Formula	Symmetry	System	Functional	Remark	Pair binding energy (positive when binding is favorable) [eV]
molybdenum	Im$\bar{3}$m, no. 229	interstitial-interstitial C–O complex, 108-site supercell, 3.79 Å apart, sharing 1 host neighbour, C beside 6 Mo, O beside 5 Mo	RPBE on rescaled r2SCAN geometries	not checked against measurements; the interaction reaches far, so further shells and periodic images may matter	0.421